Computed values

| Formula | Space group | System | Theory | Electronic DOS in a window of about ±0.2 eV centered on the Fermi energy [states/eV per atom] | Spin polarisation of the electronic states near the Fermi level [%] | Maximum local spin moment [Bohr magnetons] |
|---|---|---|---|---|---|---|
| CrTi2HfN4 | R3m | at 6 GPa | OFR2 | 0.310 | -23.07 | 2.240 |